Q: What does r2SCAN+rVV10 give for TlCuSe in P4/nmm?
A: The average phonon frequency of the Tl atoms is 45 cm⁻¹, the average phonon frequency of the Cu atoms is 85 cm⁻¹ and the average phonon frequency of the Se atoms is 122 cm⁻¹.

Q: What does r2SCAN+U give for MnPdAsO6 in C2/c?
A: The average phonon frequency of the Mn atoms is 240 cm⁻¹, the average phonon frequency of the Pd atoms is 281 cm⁻¹, the average phonon frequency of the As atoms is 296 cm⁻¹ and the average phonon frequency of the O atoms is 491 cm⁻¹.

Q: What does r²SCAN give for BaCrS2 in P4/nmm?
A: The average phonon frequency of the Ba atoms is 77 cm⁻¹, the average phonon frequency of the Cr atoms is 192 cm⁻¹ and the average phonon frequency of the S atoms is 209 cm⁻¹.

Task: estimate the r2SCAN+U result for Ba5Ho8Mn4O21 in I4/m.
Answer: average phonon frequency of the Ba atoms 100 cm⁻¹, average phonon frequency of the Ho atoms 143 cm⁻¹, average phonon frequency of the Mn atoms 229 cm⁻¹ and average phonon frequency of the O atoms 366 cm⁻¹

Q: What does r²SCAN give for InAl2N3 in Cmc21?
A: The average phonon frequency of the In atoms is 164 cm⁻¹, the average phonon frequency of the Al atoms is 431 cm⁻¹ and the average phonon frequency of the N atoms is 585 cm⁻¹.

Q: What does r2SCAN+rVV10 give for AgSe3I in Pmna?
A: The average phonon frequency of the Ag atoms is 72 cm⁻¹, the average phonon frequency of the Se atoms is 141 cm⁻¹ and the average phonon frequency of the I atoms is 71 cm⁻¹.

Task: estimate the r²SCAN result for BaZnSi3O8 in P-1.
Answer: average phonon frequency of the Ba atoms 92 cm⁻¹, average phonon frequency of the Zn atoms 191 cm⁻¹, average phonon frequency of the Si atoms 598 cm⁻¹ and average phonon frequency of the O atoms 502 cm⁻¹

Task: estimate the r²SCAN result for K3NpO4 in P2/c.
Answer: average phonon frequency of the K atoms 137 cm⁻¹, average phonon frequency of the Np atoms 142 cm⁻¹ and average phonon frequency of the O atoms 342 cm⁻¹

Task: estimate the r²SCAN result for InB4O7 in Pmn2_1.
Answer: average phonon frequency of the In atoms 105 cm⁻¹, average phonon frequency of the B atoms 834 cm⁻¹ and average phonon frequency of the O atoms 598 cm⁻¹

Q: What does r²SCAN give for α-ruthenium tetraphosphide?
A: The average phonon frequency of the Ru atoms is 206 cm⁻¹ and the average phonon frequency of the P atoms is 357 cm⁻¹.

Q: What does r2SCAN+rVV10 give for In2GeS in I-42d?
A: The average phonon frequency of the In atoms is 112 cm⁻¹, the average phonon frequency of the Ge atoms is 178 cm⁻¹ and the average phonon frequency of the S atoms is 220 cm⁻¹.

Q: What does r²SCAN give for TaPd2 in Immm?
A: The average phonon frequency of the Ta atoms is 120 cm⁻¹ and the average phonon frequency of the Pd atoms is 149 cm⁻¹.

Q: What does r2SCAN+rVV10 give for zirconium silicon telluride (ZrSiTe) in P4/nmm?
A: The average phonon frequency of the Zr atoms is 182 cm⁻¹, the average phonon frequency of the Si atoms is 272 cm⁻¹ and the average phonon frequency of the Te atoms is 120 cm⁻¹.

Q: What does r²SCAN give for Ba2RhNbO6 in Fm-3m?
A: The average phonon frequency of the Ba atoms is 115 cm⁻¹, the average phonon frequency of the Rh atoms is 245 cm⁻¹, the average phonon frequency of the Nb atoms is 257 cm⁻¹ and the average phonon frequency of the O atoms is 413 cm⁻¹.

Task: estimate the r²SCAN result for AgCuF4 in P2_1/c.
Answer: phonon band center 237 cm⁻¹, Debye temperature θD from the average phonon frequency 455 K, largest gap in the phonon spectrum 52 cm⁻¹, zero-point energy 44.1 meV atom⁻¹ and cv at 298 K 0.530 kJ/(kg K)

Task: estimate the r2SCAN+rVV10 result for HgZnSe2 in I-42d.
Answer: average phonon frequency of the Hg atoms 60 cm⁻¹, average phonon frequency of the Zn atoms 145 cm⁻¹ and average phonon frequency of the Se atoms 155 cm⁻¹

Task: estimate the r²SCAN result for Cu2ZrTe2S in C2/m.
Answer: average phonon frequency of the Cu atoms 133 cm⁻¹, average phonon frequency of the Zr atoms 162 cm⁻¹, average phonon frequency of the Te atoms 119 cm⁻¹ and average phonon frequency of the S atoms 251 cm⁻¹

Q: What does r2SCAN+rVV10 give for Ag2HgSnSe2S2 in Fmm2?
A: The average phonon frequency of the Ag atoms is 71 cm⁻¹, the average phonon frequency of the Hg atoms is 54 cm⁻¹, the average phonon frequency of the Sn atoms is 138 cm⁻¹, the average phonon frequency of the Se atoms is 144 cm⁻¹ and the average phonon frequency of the S atoms is 242 cm⁻¹.

Task: estimate the r²SCAN result for RuSbAs in Pmn2_1.
Answer: average phonon frequency of the Ru atoms 196 cm⁻¹, average phonon frequency of the Sb atoms 156 cm⁻¹ and average phonon frequency of the As atoms 199 cm⁻¹

Q: What does r²SCAN give for Al5As3S3 in Pmm2?
A: The average phonon frequency of the Al atoms is 313 cm⁻¹, the average phonon frequency of the As atoms is 181 cm⁻¹ and the average phonon frequency of the S atoms is 243 cm⁻¹.

Task: estimate the r²SCAN result for LiMg2ReN4 in Pmn21.
Answer: average phonon frequency of the Li atoms 347 cm⁻¹, average phonon frequency of the Mg atoms 317 cm⁻¹, average phonon frequency of the Re atoms 207 cm⁻¹ and average phonon frequency of the N atoms 556 cm⁻¹

Q: What does r²SCAN give for potassium dawsonite (KAl(CO3)(OH)2)?
A: The average phonon frequency of the K atoms is 123 cm⁻¹, the average phonon frequency of the Al atoms is 427 cm⁻¹, the average phonon frequency of the H atoms is 1714 cm⁻¹, the average phonon frequency of the C atoms is 1018 cm⁻¹ and the average phonon frequency of the O atoms is 509 cm⁻¹.

Q: What does r²SCAN give for Sc2WO6 in P42/mnm?
A: The average phonon frequency of the Sc atoms is 268 cm⁻¹, the average phonon frequency of the W atoms is 183 cm⁻¹ and the average phonon frequency of the O atoms is 446 cm⁻¹.

Task: estimate the r²SCAN result for AgAlSeS in Cc.
Answer: average phonon frequency of the Ag atoms 69 cm⁻¹, average phonon frequency of the Al atoms 318 cm⁻¹, average phonon frequency of the Se atoms 152 cm⁻¹ and average phonon frequency of the S atoms 260 cm⁻¹